Computed values

As measured, LiBr (Fm-3m) at ambient pressure has a static permittivity of 13.25. GGA-PBEsol predicts that wurtzite LiBr (at p = 1.5 GPa) has a static εr of 4.5.

GGA-PBEsol predicts that trigonal TlSrO6Br [P312, no. 149] (remark: doubtful) has a static εr of 17.9.

r²SCAN predicts that orthorhombic Al2Ga3InN6 [C222, no. 21] (-3% biaxial strain in (001), no Poisson relaxation) has a static εr of 8.9.

In the lab, unstrained LiIO3 (P63) shows a static permittivity of 6.6 (for longitudinal-wave transducer element). GGA-PBEsol gives hexagonal LiIO3 (uniaxial strain ε = +2% along [0001]) a static εr of 8.7.